Calculated properties

With r²SCAN+D3(BJ), we obtain for a neutral selenium monovacancy (V_Se) (site 2 of 4) in SnPt2S2Se4 (P3m1) (36-atom cell, chemical potentials of the pure elements) a ΔEf of 2.31 eV.